Simulation summary

compound & symmetry & system & theory & remark & highest phonon wavenumber at q = 0 (without LO–TO splitting) [cm-1] \\
\hline
cubic WO$_{3}$ & - & +1.6% biaxial strain in the (001) plane & PBEsol & without LO-TO splitting & 577 \\
PbAl$_{2}$ & Immm, orthorhombic & - & PET-MAD-S 1.6 (machine-learned potential) & without LO-TO splitting & 304 \\
ordered Cd$_{0.5}$Zn$_{0.5}$S$_{0.75}$Se$_{0.25}$ & P3m1, trigonal & +1.5% biaxial strain in the (0001) plane, other dimensions held & PBEsol & without LO-TO splitting & 322 \\
In$_{2}$Al$_{5}$Sb$_{7}$ & I$\bar{4}$m2, tetragonal & - & SevenNet-l3i5 (machine-learned potential) & without LO-TO splitting & 279 \\
SnCdSSe & R3m, rhombohedral & - & r2SCAN & without LO-TO splitting & 197 \\
MoCr$_{6}$Co & P$\bar{6}$m2, hexagonal & - & MACE-MPA-0 (machine-learned potential) & without LO-TO splitting & 209 \\
LuTaO$_{4}$ & P$\bar{4}$m2, tetragonal & at 3 GPa & PBEsol & without LO-TO splitting & 684 \\
LiAgGa2S4 & I-42m & - & PET-OMat-S+D3(BJ) (machine-learned potential) & without LO-TO splitting & 431 \\
HfNbIr$_{2}$O$_{8}$ & C2/m, monoclinic & - & SevenNet-0 (machine-learned potential) & without LO-TO splitting & 674 \\
ordered In$_{0.5}$Al$_{0.25}$Ga$_{0.25}$Sb$_{0.75}$As$_{0.25}$ & Amm2, orthorhombic & - & LDA & without LO-TO splitting & 306 \\
rocksalt ZrN & Fm$\bar{3}$m, cubic & - & r2SCAN & without LO-TO splitting & 488 \\
SrHg & Pm-3m & - & r2SCAN & without LO-TO splitting & 87 \\